formula; space group; method; calculated Eg (direct) [eV]
HgMgSrN2; #107; SCAN+rVV10; 0.948